compound & space group & system & theory & principal ¹³C hyperfine coupling constant of smallest magnitude [MHz] & intermediate-magnitude principal value of the ¹³C hyperfine tensor [MHz] & principal ¹³C hyperfine coupling constant of largest magnitude [MHz] & core contribution to A$_{iso}$(¹³C) [MHz] \\
\hline
C & Fd-3m & Mn on C's site, charge +1, spin 1, about C3v symmetry, nucleus: C with 4 C at 1.53 to 1.55 Å, 3.91 Å from the atom with the most spin, mean of 12 alike & HSE06 & -1.02 & -1.25 & -1.63 & 0.36 \\
4H-silicon carbide & P6$_{3}$mc, #186 & silicon antisite on the carbon site next to vanadium on the silicon site, 4H polytype, charge +2, spin 1/2, on the hexagonal site of C and the hexagonal site of Si, about Cs symmetry, nucleus: C with 4 Si at 1.89 to 1.95 Å and 1 V at 2.14 Å, 2.14 Å from the atom with the most spin, mean of 2 alike & HSE06 & 0.67 & -7.10 & -9.34 & -2.64 \\